Calculated properties

Calculations on rhombohedral P<sub>2</sub>Sb<sub>2</sub>S<sub>3</sub> (R-3m) with r²SCAN+D3(BJ) yield a formation energy of 0.14 eV per atom.